Simulation summary

When a surface Hf atom (bonded to 5 F and O, and to N of the adsorbate; 1.7 Å below the adsorbate-free surface's top heavy atom) beside intact adsorbed N2H4 on amorphous HfO2 surface with F at an areal density of 6.7 atoms/nm² (surface coverage 0.84 nm⁻²) is calculated with HSE06 ΔSCF on r2SCAN+rVV10 geometries (remark: its lab check passed, but had no case like this; one small patch, and a learned potential made the glass; the surface is metastable, as it has a lower form; a bond of the surface opens; less sure for a transition metal in a compound), the core-level Hf 4f7/2 binding-energy shift (relative to the substrate's own line) is 1.40 eV.